interstitial H in amorphous In-Ga oxide (In:Ga = 1:5), 180-atom sample no. 1
functional: r2SCAN + transition-state theory
remark: a learned potential made the glass; the activation energy is too high, to judge by measurements
log10 of the diffusivity's Arrhenius prefactor in cm²/s (charge +1, 100 to 400 °C): -1.6

H interstitial in amorphous In-Ga-Zn-O (In:Ga:Zn = 4:1:1), N = 174 atoms, sample 4
functional: HISS + transition-state theory with r2SCAN prefactors
remark: a learned potential made the glass; the activation energy is too high, to judge by measurements
log10 of the diffusivity's Arrhenius prefactor in cm²/s (charge +1, 100 to 400 °C): -0.6

H interstitial in amorphous In-Ga-Zn-O (In:Ga:Zn = 1:1:4), N = 156 atoms, sample 1
functional: DD-PBE0 + transition-state theory with r2SCAN prefactors
remark: a learned potential made the glass; the activation energy is too high, to judge by measurements
log10 of the diffusivity's Arrhenius prefactor in cm²/s (charge +1, 100 to 400 °C): -1.4

O vacancy in amorphous In–Zn–O with a cation ratio In:Zn of 1:2, N = 156 atoms, sample 1
functional: DD-PBE0 + transition-state theory with r2SCAN prefactors
remark: a learned potential made the glass; not checked against measurements
log10 of the diffusivity's Arrhenius prefactor in cm²/s (charge +2, 100 to 400 °C): -1.5